Au₃Cu (space group I4/mmm), (100) biaxial strain, ε = +2.4% / PET-OMAD-S (machine-learned potential) / softest optical mode frequency at q = 0 (negative if unstable): 75.49 cm-1
Sr₂IrBiO₆ (space group P-1), constrained to the Ba₂IrBiO₆ lattice / SevenNet-l3i5 (machine-learned potential) / softest optical mode frequency at q = 0 (negative if unstable): 32.14 cm-1